When Zr3S2Se2Te2 (P-3m1) (P-3m1 order with 0% unlike pairs) is calculated with TM (remark: doubtful: it includes the strain energy of another functional's geometry), the total energy with respect to the P3m1 configuration with 33% unlike-atom pairs is -3.519 meV per atom.